First-principles data

Zn₂Mg₂S₃Te in Amm2 by MACE-MPA-0 (machine-learned potential) => lowest optical-branch frequency at the BZ center (negative for an imaginary mode) 43.91 cm-1
NiRu3 in C2/m by DFT-r2SCAN => lowest optical-branch frequency at the BZ center (negative for an imaginary mode) 103.5 cm-1